Simulation summary

DFT-PBEsol predicts that a substitutional nickel impurity at the aluminum site (Ni_{Al}) (12-fold site) in φ-Mn3Al10 (1/20 substitution) has a unit-cell edge length a of 7.392 angstrom, a c-axis length of 7.776 angstrom, a mean dopant–neighbour distance over the 12 closest atoms of 2.496 angstrom and a relative change in mean atomic volume of -0.918 %.
DFT (LDA) gives the (1 0 0) surface plane of Co-Ni-Al compound Co2NiAl (I-4m2) (9.1 Å thick layer) a magnetic moment per atom of 0.63 μB per atom.
vdW-DF-C09 gives a neutral interstitial nitrogen atom (N_{i}) in yttrium silicide (Y5Si3) (I4/mcm) (32-atom host supercell) an average DOS within approximately ±0.4 eV of the Fermi level of 0.980 states/eV per atom.
GW (G0W0@r2SCAN) predicts that Cs3 F1 O4 S1 (P-43m) has a calculated bandgap energy of 7.18 eV.
r2SCAN+D3(BJ) predicts that In substituting for W in TaWS2Se2 (P3m1) (1 in 4) has an average DOS within approximately ±0.4 eV of the Fermi level of 0.511 states/eV per atom.
DFT-HSE06 predicts that Cu substituting for Ag (next to 10 Ag) in ScAg5 (P4/mmm) (1 in 20) has a ΔE_sub of 0.26 eV.
DFT-r2SCAN predicts that cadmium lead phosphide (CdPbP2) (I-42d) has an average volume per atom of 27.1 Å3/atom.
DFT-HSE06 gives the (100) surface of Hf2TiC2 (C2/m) (9.5 Å film) a work function of 2.95 eV.